Crystal & Symmetry & Theory & Result \\
\hline
Sc3Ni7Zn2 & R-3m & r²SCAN & free-carrier plasma energy without interband screening 2.82 eV; lowest of the three principal unscreened plasma energies 2.45 eV; lowest-energy plasmon 12.74 eV; negative of the ratio of the real to the imaginary part of the permittivity at 633 nm 0.68; total solar absorptance of an opaque surface 34 %; visible light transmittance of a 10 nm film 26 % \\
Zn3IrSr & P4/nmm, no. 129 & r²SCAN & number of electrons in occupied 5d states per Ir atom 8.7; iridium 5d band centre (filled states only, Fermi level at zero) -2.33 eV; number of electrons in occupied 3d states per Zn atom 10; zinc 3d band centre (filled states only, Fermi level at zero) -7.12 eV \\
Fe5Mn5Si6 & Amm2, no. 38 & r²SCAN & formation energy from the elements -0.26 eV/atom \\
SnCuYS3 & Cmcm, no. 63 & r²SCAN & number of electrons in occupied 3p states per S atom 4.8; occupied S 3p band center relative to the valence band maximum -3.15 eV \\